| Formula | Space group | Functional | Remark | Formation energy [eV atom⁻¹] |
|---|---|---|---|---|
| Au2 La1 Mn1 | P4/mmm | PET-OMat-S (machine-learned potential) | - | -0.39 |
| Ge3 Ti3 V2 | P6$_3$/mcm | PBE+D2 | doubtful: it includes the strain energy of another functional's geometry | -0.67 |
| Cl1 F2 Rb1 | R$\bar{3}$m | PET-MAD-S 1.6 (machine-learned potential) | - | -1.82 |
| MoTi2Cr2N5 | R3m | SevenNet-l3i5 (machine-learned potential) | - | -0.88 |
| MgSnCSe | R3m | PET-MAD-S 1.6 (machine-learned potential) | - | 0.31 |
| Br3 N1 Y2 | Ibam | SevenNet-l3i5 (machine-learned potential) | - | -1.87 |
| C3 Hf2 Zr1 | P$\bar{3}$m1 | revTPSS | doubtful: it includes the strain energy of another functional's geometry | -1.10 |
| Au3 Co2 | R$\bar{3}$m | r2SCAN meta-GGA | doubtful: it includes the strain energy of another functional's geometry | 0.25 |
| C2 Si1 Ti1 | P3m1 | PET-OMat-S (machine-learned potential) | - | -0.11 |
| Ba2 O6 Sn1 Ti1 | P4/mmm | r2SCAN meta-GGA | - | -2.98 |
| Ca1 Cd1 O6 Si2 | C2/c | DFT-LDA | - | -2.91 |
| Au4 Cu3 Pd1 Sn4 | C2/m | PET-OMat-S (machine-learned potential) | - | -0.17 |